Computed values

Formula  Symmetry  Theory  Remark  ΔE_mix vs. Cmcm CsCuSe and Cmcm CsCuTe [meV atom⁻¹]
Cs2Cu2TeSe  Pm  LDA  doubtful: it includes the strain energy of another functional's geometry  4.531